monoclinic HfO2 (space group P21/c), vacancy of Hf, charge -3, spin 1/2, about C1 symmetry, nucleus: Hf with 7 O at 1.91 to 2.30 Å, 2.09 Å from the atom with the most spin by DD-PBE0 on HSE06 geometries (remark: this charge is never the stable one; the isotropic part lacks core polarization) => isotropic ¹⁷⁷Hf hyperfine coupling a -18.8 MHz, axial ¹⁷⁷Hf hyperfine coupling b (A∥ = a + 2b) 1.17 MHz